aluminum nitride, defect pair of a Be atom occupying an Al lattice site and a N vacancy, charge -1, spin 1/2, about Cs symmetry, nucleus: N with 4 Al at 1.86 to 1.94 Å, 4.78 Å from the atom with the most spin, mean of 2 alike by r2SCAN on HSE06 geometries (remark: in a test radical the isotropic part was over 25% off the all-electron value) → ¹⁴N Fermi contact hyperfine constant 27.2 MHz, ¹⁴N dipolar HFCC A_dip (A∥ = A_iso + 2A_dip) 2.03 MHz